Calculated properties

* ordered Hf0.5Ti0.5Nb4 [Cmmm, orthorhombic], (010)-plane biaxial strain: +3%: HSE06 electronic density of states near the Fermi level (within about 0.2 eV) 1.122 states/eV per atom
* Sc3HfN4 [Cmmm, orthorhombic]: AM05 electronic density of states near the Fermi level (within about 0.2 eV) 0.145 states/eV per atom
* Ni2AuSn2 [P3m1, trigonal]: HSE06 electronic density of states near the Fermi level (within about 0.2 eV) 0.296 states/eV per atom
* TiMnTe4 [P-3m1], +1.5% shear strain between [11-20] and [0001]: rVV10 electronic density of states near the Fermi level (within about 0.2 eV) 0.628 states/eV per atom, spin polarization around the Fermi energy -13.57 %, maximum spin magnetic moment on a single atom 3.007 μB, energy relative to the unstrained structure 0.269 meV per atom, shearing stress 0.206 GPa
* AlRh2Si [P4/mmm, tetragonal]: HSE12s electronic density of states near the Fermi level (within about 0.2 eV) 0.240 states/eV per atom, mean Fermi speed 7.507 10⁵ m/s
* Fe2CoGa [F-43m, cubic]: AM05 electronic density of states near the Fermi level (within about 0.2 eV) 0.780 states/eV per atom, mean Fermi speed 2.479 10⁵ m/s, spin polarization around the Fermi energy -40.43 %, maximum spin magnetic moment on a single atom 2.523 μB
* Ti2V3Pd [R-3m, rhombohedral]: HSE06 electronic density of states near the Fermi level (within about 0.2 eV) 0.584 states/eV per atom
* C15 HfNi2 [Fd-3m, cubic]: WC electronic density of states near the Fermi level (within about 0.2 eV) 0.648 states/eV per atom
* Pd2In3 [P-3m1], -2.4% uniaxial strain along [0001]: PBEsol electronic density of states near the Fermi level (within about 0.2 eV) 0.299 states/eV per atom, energy relative to the unstrained structure 4.621 meV per atom, uniaxial stress σ (positive in tension) -2.991 GPa
* RhPt2Al2 [P-3m1, trigonal]: vdW-DF3-opt1 electronic density of states near the Fermi level (within about 0.2 eV) 0.218 states/eV per atom
* TiCuAl2 [Imm2], on the lattice of CoCuAl2: r²SCAN electronic density of states near the Fermi level (within about 0.2 eV) 0.744 states/eV per atom, mean Fermi speed 3.918 10⁵ m/s, directionally averaged bare plasma frequency 5.409 eV, ρ × λ (directional average) 7.614 10⁻¹⁶ Ω m²
* ordered PbGe0.75Sn0.25 [Cm, monoclinic]: WC electronic density of states near the Fermi level (within about 0.2 eV) 0.506 states/eV per atom
* LaNiIn2Si [Imm2]: LDA electronic density of states near the Fermi level (within about 0.2 eV) 0.293 states/eV per atom
* Fe4Al3Si [P4/mmm, tetragonal]: r²SCAN (remark: doubtful: it relaxed to a cell whose proportions differ from the given one's by over 8%) electronic density of states near the Fermi level (within about 0.2 eV) 0.604 states/eV per atom, spin polarization around the Fermi energy -26.68 %, Voigt–Reuss–Hill shear modulus 100.2 GPa, VRH Young's modulus 249.3 GPa, elastic constant C11 307.8 GPa, elastic constant C12 108.7 GPa
* HfCrPt4 [Pmmm, orthorhombic], in the unit cell of HfMoPt4: rev-vdW-DF2 electronic density of states near the Fermi level (within about 0.2 eV) 0.763 states/eV per atom, spin polarization around the Fermi energy 24.79 %, maximum spin magnetic moment on a single atom 2.146 μB
* Sn3S2Se2Te2 [P3m1, trigonal]: r2SCAN+rVV10 electronic density of states near the Fermi level (within about 0.2 eV) 0.211 states/eV per atom